compound, space group, system, method, result
YZrNi2, P21/m, -, r2SCAN meta-GGA, particle elongation (Gibbs–Wulff construction) 1.17; flatness of the Wulff construction 1.03; proportion of the equilibrium particle surface occupied by the dominant facet type 21 %; area-weighted mean surface energy from the Wulff construction 1.48 J/m²; formation energy of a 5 nm nanoparticle -0.190 eV atom⁻¹; ECS sphericity 0.93
Ba2Au2In, C2/c, interstitial O, r2SCAN meta-GGA, binding energy of a single interstitial O atom 3.93 eV; ΔV_rel(O_i) 6.8 Å^3; change in the cell's net magnetic moment due to a single oxygen interstitial 0.00 μ_B
2H-MoSe2, P63/mmc, -, r2SCAN+rVV10, exfoliation energy (E_exf) 23.1 meV/Å^2; exfoliation energy excluding the vdW contribution 4.06 meV/Å^2
TbCuSb2, P4/nmm, -, r2SCAN meta-GGA, ΔHf -0.7 eV atom⁻¹
Ca3Al2P4, C2/c, -, evGW0, computed energy gap 2.5 eV
CaB2C6, Cmmm, -, r2SCAN+rVV10, ΔHf -0.2 eV atom⁻¹
YMg8Cu4(101) surface, I4/mmm, -, r2SCAN meta-GGA, surface energy 1.1 J/m²
Tl3TaSe2S2, Fmm2, -, r2SCAN meta-GGA, V/N 30 Å³ per atom
Sc8C5, C2/m, -, r2SCAN+rVV10, V/N 16 Å³ per atom
Cu11Ga3(051) surface, Amm2, -, r2SCAN meta-GGA, surface energy 1.4 J/m²
Hf2Zr3N4, P-3m1, neutral N vacancy, r2SCAN meta-GGA, vacancy-induced change in total magnetic moment 0.00 μ_B
Ba24RuV7O40, Imm2, -, r2SCAN meta-GGA, ΔHf -2.9 eV atom⁻¹
Ir4Al3Si, I4/mmm, -, r2SCAN meta-GGA, current spin polarization (I_maj − I_min)/(I_maj + I_min) 0.00 %; min. plasma freq. over all directions 5.25 eV; largest principal value of the plasma frequency tensor 8.34 eV; resistivity scaling figure of merit ρ0 × λ 12.8 10⁻¹⁶ Ω m²; (ρλ)_min (best transport axis) 7.3 10⁻¹⁶ Ω m²; resistivity–mean free path product along the least favorable axis 20.4 10⁻¹⁶ Ω m²
SrHg2, P6/mmm, (10-12) surface, r2SCAN+rVV10, surface energy 0.8 J/m²
Zr3InC(010) surface, Cmcm, -, r2SCAN meta-GGA, E_vac − EF 4.0 eV
CrRuP, Pnma, -, r2SCAN meta-GGA, V/N 13 Å³ per atom